| crystal | space group | system | theory | average linear-response Hubbard U [eV] | average intersite interaction V with the ligands from linear-response theory [eV] | PBEsol+U+V d-orbital weight at the VBM [%] |
|---|---|---|---|---|---|---|
| MnO2 | I4/m | element: Mn | PBEsol+U+V | 7.70 | 1.36 | 6 |
| GdCrO<sub>4</sub> zircon | - | element: Cr | PBEsol+U+V | 7.06 | 1.41 | 27 |
| manganese iron oxide (MnFeO<sub>3</sub>) | P-1 | element: Fe | PBEsol+U+V | 6.11 | 1.04 | 24 |